| crystal | symmetry | theory | remark | result |
|---|---|---|---|---|
| AlCr2Te4 | P-3m1, No. 164 | r2SCAN meta-GGA | - | incompressibility 47 GPa |
| ZnFeAuSe3 | P1, No. 1 | r²SCAN+rVV10 | - | mass per unit volume 6.69 g cm⁻³; energy relative to the most stable decomposition products 48 meV/atom; cohesive energy 3.49 eV/atom; electronic density of states at the Fermi level N(EF) 0.07 per eV per atom |
| Co2Be9Si | P-4m2, No. 115 | r2SCAN meta-GGA | - | rigidity modulus 182 GPa; Young's modulus 401 GPa |
| Zn2Ti2O5 | Cm, No. 8 | r²SCAN+U | the magnetic order is undecided | net magnetic moment μ 0.00 μ_B/atom |
| MgRu2O5 | C2/c | r2SCAN meta-GGA | - | max. atomic moment 0.76 μB; saturation magnetisation μ_0M_s 0.00 T; abs((N_↑ − N_↓)/(N_↑ + N_↓)) at EF 0.00 %; magnetic energy difference ΔE = E_other − EFM (lowest-energy other order) -8 meV per magnetic atom |
| Cs2ZnOF2 | Cmcm, No. 63 | derived from G₀W₀@HSE06 | - | one-shot GW bandgap correction ΔEg on top of HSE06 1.58 eV |
| copper oxyselenite | P41, No. 76 | r²SCAN+U | - | E_f -0.81 eV/atom |
| K10LaSi3O12(NO3) | R3, No. 146 | r2SCAN meta-GGA | - | E_f -2.24 eV/atom |